DFT results

ordered BaTeSe0.5S0.5 [P1, no. 1], +2.4% biaxial strain in the (001) plane; PET-OMat-S (machine-learned potential); strain energy Es: 5.429 meV/atom; average in-plane stress (tensile positive): 0.944 GPa
ordered In0.2Ga0.8P0.8Sb0.2 [R3m, no. 160]; r²SCAN; V/N: 22.8 Å^3/atom
HfIr3 [Pm-3m, no. 221], +2.25% shear strain between [001] and [110]; HISS; min. optical phonon freq. at Γ (imag. as negative): 144.4 1/cm
ZrNiCuAl [F-43m, no. 216]; LDA (remark: without LO-TO splitting); highest Γ-point phonon frequency: 283 1/cm
CaAg2La [Fm-3m, no. 225]; LDA (VWN); computed VBM–CBM gap: 0.00 eV
rhombohedral CaC6; HSEsol; V/N: 10.2 Å^3/atom
LuZrZn6 [P-6m2, no. 187]; GGA-PBEsol; min. optical phonon freq. at Γ (imag. as negative): 39.68 1/cm
Pb3WO6 [C2/m, no. 12]; HSE; heat of formation: -1.46 eV per atom
NbZn2Ga [P4/mmm]; r²SCAN; resistivity–mean free path product in the basal plane: 17.34 10⁻¹⁶ Ω m²; ρ0λ along c: 17.91 10⁻¹⁶ Ω m²
K2AuBr2Cl2 [Cmmm]; GGA-PBEsol (remark: doubtful: a missing or small moment may come from starting with too little spin, or none); computed VBM–CBM gap: 0.00 eV
calcium fluoroberyllate (CaBeF4) [I41/a, no. 88], +1.8% shear strain between [110] and [001]; r²SCAN; strain energy Es: 0.530 meV/atom; shearing stress: 0.872 GPa
AgBGeO4 [I-4, no. 82]; GGA-PBEsol; heat of formation: -1.60 eV per atom